DFT results

compound & system & functional & remark & impurity segregation energy at the most favourable site with respect to a substitutional lattice site in bulk CuAl$_2$ (negative = exothermic) [eV] \\
\hline
silver substituting for aluminum at the (211) twin boundary in θ-CuAl$_2$ & solute coverage of one atom per 0.74 nm² & r2SCAN & not checked against measurements & -0.38 \\